DFT results

* WBa₂K₃O₆ in P1̄: r2SCAN+U μ_0M_s 0.054 T
* Sc6BS5 in C2/m: DFT (r2SCAN) volume-normalized absorption cross section of a small nanosphere in water (400–700 nm) 21 μm²/μm³, volume-normalized absorption cross section of a small nanosphere in water (700–1350 nm) 18 μm²/μm³
* Zr₂MnNa₂Se₆ in C2/m: r2SCAN+rVV10 me* (DOS) 1.6 mₑ, effective density of states in the conduction band at 300 K 4.9e+19 cm^-3, energy difference from the first conduction band to the next with the same spin 0.08 eV, effective mass of a hole (m*h) 2.9 mₑ, mh* (DOS) 5.0 mₑ, effective DOS Nv (T = 300 K) 2.8e+20 cm^-3
* La2Pd6Ga in P-3m1: DFT (r2SCAN) shear elastic modulus 37.2 GPa, Young modulus 101 GPa, Poisson's ratio 0.36, calculated density 9.56 g cm⁻³, bulk modulus under hydrostatic loading 116 GPa, Ranganathan–Ostoja-Starzewski anisotropy index 0.70
* ScCr2GeS6 in R3: DFT (r2SCAN) average Bader charge of Sc 1.86 e, average Bader charge of Cr 1.41 e, average Bader charge of Ge 1.21 e, average Bader charge of S -0.98 e
* CrBaS₃ in Cm: DFT (r2SCAN) atomic volume 22 A^3/atom
* InAu₄Hf in C2/m: DFT (r2SCAN) color coordinate L* 82, color coordinate a* 0.00, b* value 3, CIELAB chroma C* 3
* Cr₄CoTe₈ in P3̄m1: DFT (r2SCAN) stiffness matrix element C11 82.8 GPa, stiffness matrix element C12 32.5 GPa, stiffness matrix element C13 30.4 GPa, stiffness matrix element C33 50.4 GPa, stiffness matrix element C44 29.5 GPa, stiffness matrix element C14 5.7 GPa